HfO2 in Pca21, Sc on Hf's site next to Sc on Hf's site
functional: HSE06
charge-state transition level (0/2−) referenced to the VBM: 1.32 eV
charge-state transition level (0/2−) under the CBM: 4.76 eV

La5NO2S4 in C2/m, O_N defect, in the growth that favours it most
functional: r2SCAN with HSE06 band edges
remark: further charges may be stable
defect formation energy with E_F halfway between the VBM and CBM: -0.78 eV